r²SCAN predicts that a Ga atom (bonded to 4 O; 2.71 Å from the defect) at interstitial H (charge +1; as a hydroxyl; nearest metals Zn at 2.3 Å, Zn at 2.4 Å, Ga at 2.5 Å, Zn at 2.6 Å and Ga at 2.7 Å) in amorphous mixed oxide of indium, gallium and zinc in the atomic proportions 1:3:6 (remark: not checked against measurements; a learned potential made the glass; without the cell's charged background, about 0.2 eV higher per unit of positive charge; with the core hole its sign may differ) has an initial-state Ga 1s binding-energy shift (relative to its element's mean in the defect-free film) of 0.20 eV and an initial-state Ga 1s binding-energy shift (relative to the same atom without the defect) of 0.09 eV.
DD-RSH-CAM gives the point defect Ce_Mg in rutile MgF2 (remark: this charge state isn't settled) a distance from the Ce atom to its nearest neighbour, F (charge +2) of 2.11 Å, a displacement of the Ce atom from the lattice site (charge +2) of 0.27 Å, a distance from the Ce atom to its nearest neighbour, F (charge +1) of 2.24 Å, a displacement of the Ce atom from the lattice site (charge +1) of 0.04 Å, a distance from the Ce atom to its nearest neighbour, F (charge 0) of 2.28 Å and a displacement of the Ce atom from the lattice site (charge 0) of 0.00 Å.
r²SCAN gives the substitutional Co-F pair (both on Cu sites) in Cu (Fm-3m) (108-site supercell, 2.12 Å apart, on lattice sites 2.53 Å apart, sharing 2 host neighbours) (remark: this method missed its lab check on indium's pairs in Cu and Ag; a lower filling of the d orbitals may be missing) a binding energy (positive if they attract) of 0.063 eV.
r²SCAN gives Si on Ga's site next to a vacancy of P in zinc-blende GaP (F-43m) (charge 0) (remark: such values missed their lab check, which had only other elements; one k-point can split like atoms by about 0.3 eV) an initial-state Ga 2p binding-energy shift from the perfect crystal (mean over 2 atoms 2.6 Å from the defect's centre) of 0.38 eV, an initial-state P 2p binding-energy shift from the perfect crystal (one atom 2.9 Å from the defect's centre) of 0.13 eV, an initial-state P 2p binding-energy shift from the perfect crystal (mean over 2 atoms 3.0 Å from the defect's centre) of 0.10 eV, an initial-state Ga 2p binding-energy shift from the perfect crystal (one atom 3.2 Å from the defect's centre) of 0.82 eV, an initial-state P 2p binding-energy shift from the perfect crystal (mean over 2 atoms 3.7 Å from the defect's centre) of 0.07 eV and an initial-state Ga 2p binding-energy shift from the perfect crystal (mean over 3 atoms 4.0 Å from the defect's centre, the lower in value of 2 sorts there) of 0.02 eV.
LDA gives layered hexagonal (held flat) Zn0.67Mg0.33O with Sn on 4.17% of the cation sites and compensating vacancies on 4.17% of the cation sites (stress-free, one quasi-random Zn28Mg16Sn2O48 cell) (remark: not checked against measurements) a lattice constant a of 3.416 Å and a lattice constant c of 4.325 Å.
PBEsol ΔSCF on r2SCAN+rVV10 geometries predicts that a Cl atom (in Cl2Si; bonded to Si; one of 2 alike) of reacted SiCl2 (turned into CH3Cl2Si (with CH3 from the slab, on Si)) on (101) face of alpha-cristobalite SiO2 with 2.4 O-bound trimethylsilyl groups and 2.4 OH groups per square nanometre (coverage 0.61 per nm²) (remark: not checked against measurements; one of several forms of this termination; other products may be lower) has a core-level Cl 2p3/2 binding-energy shift (relative to Cl bonded to Si in gaseous SiCl2) of -1.90 eV.
HSE gives an O vacancy in the interfacial region of orthorhombic Hf0.5Zr0.5O2(100) on amorphous Al2O3 (5.8 Å into the orthorhombic Hf0.5Zr0.5O2 from interface 2, at a site bonded to 2 Hf + 1 Zr) (remark: one site in one model; this method missed its lab check) an effective correlation energy U (charge +1) of 0.40 eV.
RPBE on rescaled PBEsol geometries predicts that the [010]-oriented step edge on the (100) face of Co (Fm-3m) (unreconstructed, one layer high, from the vicinal (401) surface with terraces 6.9 Å wide) (remark: such dipoles came out smaller than the few measured ones) has a step dipole moment per period (positive if it lowers the work function) of 0.127 D.
GGA-PBEsol gives a random distribution of In on the Ru sublattice of Ru (P6_3/mmc) (12.0 per 100 lattice sites) a density of states at the Fermi level of 0.90 states/(eV atom).
RPBE//rev-vdW-DF2 predicts that the reaction AlH(CH3)2* → Al(CH3)2* + H* on Al/Rh-terminated RhAl(110) precovered with 15.8 Al per nm² (1.01 nm² cell) (remark: the surface itself rearranges; the clean surface was searched harder than the layer; the clean surface's value is doubtful) has an energy of the transition state less that on the clean surface, both relative to the gas of 1.12 eV.
HSE predicts that N on Se's site in Ge4Se3S (P-1) (an ordered alloy, on the 2i site with 3 Ge neighbours at a mean 2.56 Å, with the pure elements as reservoirs) (remark: a lower state may be missing; not checked against measurements) has a formation energy with Fermi level in mid gap of 1.57 eV, a most stable charge with Fermi level in mid gap of -1 e, a formation energy with Fermi level at valence band top (charge 0) of 2.19 eV and a formation energy with Fermi level at valence band top (charge -1) of 2.30 eV.
ωB97M-V//r2SCAN+rVV10 predicts that the reaction YBr3* → Y vacancy + YBr3(g) at a top Y atom (originally bonded to 8 F) on (010) surface of YF3 (1.66 nm² cell) (remark: not checked against measurements) has a desorption energy of the etch product of 6.54 eV.
ωB97M-V//ωB97X-D3(BJ) predicts that the reactant complex (RC) for the ligand-exchange reaction SiH3I + AlH3 → SiH4 + AlH2I in the gas phase (singlet) (remark: not checked against measurements) has an enthalpy at 298 K relative to the separated reactants of -32.7 kJ/mol.
rev-vdW-DF2 predicts that the reaction Hf(N(CH3)2)3(NH2)* → Hf(N(CH3)2)3(NH)* + H* on Hf/N-terminated HfN(100) has a N-H distance in the transition state (breaking bond) of 1.47 Å, a magnitude of the transition state's imaginary frequency (rigid slab) of 1366 cm-1, a net Bader charge on the adsorbate in the transition state of -1.07 e and a zero-point correction to the forward barrier of -0.21 eV.
ωB97M-V/SMD//B3LYP-D4 gives the aqueous cleavage of the In-N bond of In(OH)2(H2O)-NHIn(OH)2(H2O) (a cluster model of InN) by HF (3 further explicit waters, etchant at 1 mol/L, a path on which the metal first binds the new group) (remark: this method missed its lab check; the metal has fewer neighbors than in many solids, so may react far more easily than its film; the metal may hold too few waters; ωB97M-V's barriers on metals are below measured ones; forms with a further bridge, which can be much lower, were left out) a gas-phase electronic part of the Gibbs energy barrier at 25 °C of 69.2 kJ/mol, a continuum solvation part of the Gibbs energy barrier at 25 °C of -12.1 kJ/mol, a zero-point part of the Gibbs energy barrier at 25 °C of -1.5 kJ/mol, a thermal enthalpy part of the Gibbs energy barrier at 25 °C of -2.8 kJ/mol and an entropic (-TΔS) part of the Gibbs energy barrier at 25 °C of 5.3 kJ/mol.
PBEsol on HSE06 geometries predicts that the point defect Ag_Ga in monoclinic Ga2O3 (charge -1, spin 1/2, on the Ga site with 6 O at a mean 2.00 Å, about C1 symmetry, nucleus: O with 2 Ga at 1.80 Å and 1 Ag at 2.08 Å, 2.08 Å from the atom with the most spin) has an isotropic ¹⁷O hyperfine coupling a of -75.6 MHz, an axial ¹⁷O hyperfine coupling b (A∥ = a + 2b) of -15.8 MHz, a quadrupole coupling eQVzz/h of ¹⁷O of 7.14 MHz and a net spin on the atom (in its Voronoi cell) of 0.103 electrons.